When the thermal ALD cycle Co(Me-amd)2 → Si$_{2}$Cl$_{6}$ → H$_{2}$ for CoSi$_{2}$ on the Si-terminated (111) face of CoSi$_{2}$ (doses: 10 Pa for 2 s then 100 Pa for 10 s then 100 Pa for 10 s, with 5 s purges, Me-amd: N,N'-dimethylacetamidinate) is calculated with a mean-field microkinetic model on optB88-vdW//rev-vdW-DF2 (worse than guessing on published processes) (remark: this model missed its lab check; growth from the precursor alone may be false; the precursor already loosens a ligand as it lands; the model has no sink for the precursor's carbon, so any that stays limits growth; no growth of CoSi2, with solid C favoured; that may be false, as this functional puts deposition too far uphill), the net number of Co atoms deposited per unit area per cycle at 100 °C is 0.00 atoms/nm² and the net number of Si atoms deposited per unit area per cycle at 100 °C is 0.00 atoms/nm².

When CoSi-on-CoSi(100) thermal ALD (Co/Si-terminated starting surface, Co$_{2}$(CO)$_{8}$ pulse then Si$_{2}$H$_{6}$ pulse) (doses: 10 Pa for 2 s then 100 Pa for 10 s, with 5 s purges) is calculated with a mean-field microkinetic model on rev-vdW-DF2 (worse than guessing on published processes) (remark: this model missed its lab check; growth from the precursor alone may be false; the model has no sink for the precursor's carbon, so any that stays limits growth; self-limited growth, off the film's composition, with solid SiC favoured), the net number of Co atoms deposited per unit area per cycle at 100 °C is 0.90 atoms/nm² and the net number of Si atoms deposited per unit area per cycle at 100 °C is 1.8 atoms/nm².